Neutral interstitial lanthanum (La_i) in LaNiO6At (space group P312, No. 149) (27-atom cell, from the pure elements) was studied in r2SCAN+rVV10, where its formation energy E_f equals -4.67 eV. Within r2SCAN, the (001) face of Ti2TaCo3 (space group Imma, No. 74) (17.6 Å film) is found to have an electron work function of 4.42 eV.